Formula  Space group  Case  Method  Density of states within about 0.2 eV of the Fermi energy [states/eV per atom]
calcium yttrium zirconium nitride CaY3Zr2N6  C2/m  (100) face, 21.3 Å film  r²SCAN  0.137
titanium ruthenium silicide TiRu2Si  -  thin film exposing the (110) face, about 15 Å thick, with Sn for the outermost Si  HSE06  0.224